DFT results

α-cristobalite SiO2(101) surface with 4.9 single silanol groups per nm², band of the O-H stretch of OH bonded to Si (one mode per cell) at the reacting site after the step O-SiMe3* + SiCl4 → O-SiCl3* + SiMe3Cl (earlier: SiMe3(NMe2) binds at O-H and loses NMe2 as HNMe2), cell area 1.6 nm²; HSE06-D3(BJ) (remark: the product may have lower forms); mean length of the bonds involved in the stretch: 0.957 angstrom